DFT results

Task: estimate the rev-vdW-DF2 result for SiHCl3 adsorbed on Si-terminated Mo3Si(110) precovered with 8.9 C per nm² (1.35 nm² cell) (remark: the surface itself rearranges; may include a further rebuilding of the surface).
Answer: net charge of the adsorbed species by Bader analysis -0.04 e, change in surface work function after adsorption 0.04 eV and highest harmonic vibrational frequency of the adsorbate 2125 cm⁻¹